Formula & System & Functional & Alloy formation energy referenced to the corresponding HfVS$_{4}$ and ZrVS$_{4}$ sheets [meV per atom] \\
\hline
V$_{2}$ZrHfS$_{8}$ & 2D slab & PET-OMat-S (machine-learned potential) & 0.340 \\